DFT results

PBEsol gives the band of the O-H stretch of hydrogen-bonded OH bonded to Hf and Si (one mode per cell) at the reacting site before the step O-HfI3* + H → O-HfI2* + HI (earlier: HfI4 binds at O-H and loses I as HI) on α-cristobalite SiO2(101) with 4.9 single silanols per nm² (1.6 nm² cell) (remark: not checked against measurements; rough, from few k-points) an in-plane infrared intensity Ix + Iy per cell of 900 km/mol. PBEsol gives the band of the symmetric N-H stretch of NH2 bonded to Si (one mode per cell) at the reacting site before the step N-H* + N-HfCl3* → (N)2HfCl2* + HCl (earlier: HfCl4 binds at N-H and loses Cl as HCl) on β-Si3N4(0001) with 6.0 NH2 and 6.0 NH per nm² (1.5 nm² cell) (remark: not checked against measurements; rough, from few k-points) an in-plane infrared intensity Ix + Iy per cell of 5.5 km/mol. r2SCAN+rVV10 predicts that the band of the symmetric Ge-H stretch of GeH3 bonded to Ge (one mode per cell) at the reacting site after the step GeH4(g) → GeH3* + H* (at neighbouring atoms of two dimers in one row (bare Si and bare Ge)) on adsorbate-free Si(001)-(2x1) (A_cell = 2.4 nm²) (remark: not checked against measurements; the product may have lower forms) has an infrared intensity per cell for polarization perpendicular to the surface of 26 km/mol.